Task: estimate the HSE06 on r2SCAN geometries result for an O atom (bonded to 3 In; 2.79 Å from the defect) at an O vacancy holding two H (charge +2; as one H on metal and a hydroxyl; the missing O was bonded to 2 In, 1 Ga and 1 Zn; nearest metals Ga at 1.7 Å, Zn at 2.2 Å, In at 2.3 Å, In at 2.3 Å and In at 3.7 Å) in amorphous InGaZnO4 quenched at 270 K/ps (remark: such values missed their lab check; a learned potential made the glass).
Answer: quadrupole coupling C_Q of ¹⁷O -4.31 MHz

Q: What does RPBE give for the (112)[1-10] symmetric tilt boundary of C11b-MoSi2 (remark: not checked against measurements)?
A: The work of separation is 2.93 J/m².

Q: What does rev-vdW-DF2 give for Ru(0001) with one Ru atom 2.1 Å below the surface replaced by Cl (remark: this method missed its lab check on pure metals)?
A: The substitution energy (Cl taken from gaseous HCl minus ½ H2, Ru returned to solid Ru) is 4.28 eV and the segregation energy (from the like site 4.2 Å deep, negative if this site is favored) is 0.02 eV.

Q: What does DD-PBE0 on HSE06 geometries give for an As dopant on an O site (As_O) in monoclinic HfO2 (space group P2_1/c, monoclinic) (charge +2, spin 1/2, on the O site with 3 Hf at a mean 2.08 Å, about C1 symmetry, nucleus: O with 3 Hf at 2.09 to 2.21 Å and 1 As at 2.25 Å, 2.25 Å from the atom with the most spin) (remark: this charge is never the stable one)?
A: The isotropic ¹⁷O hyperfine coupling a is -20.8 MHz, the axial ¹⁷O hyperfine coupling b (A∥ = a + 2b) is -9.19 MHz, the quadrupole coupling eQVzz/h of ¹⁷O is 2.29 MHz and the net spin on the atom (in its Voronoi cell) is 0.058 electrons.